First-principles data

α-Fe; RPBE; density of electronic states g(E) within roughly 0.2 eV on either side of the Fermi level 0.950 states/eV per atom; avg. Fermi velocity v_F 3.868 10⁵ m/s; spin polarisation of the electronic states near the Fermi level 41.50 %; maximum local spin moment 2.247 μ_B; vs experimental value: ordered moment 2.18 μB (for Fe, net of 3d and 4s parts, neutron diffraction)
Hf2Ti2C3N (space group R-3m), (11-20) surface, 4.7 Å film; LDA; density of electronic states g(E) within roughly 0.2 eV on either side of the Fermi level 0.433 states/eV per atom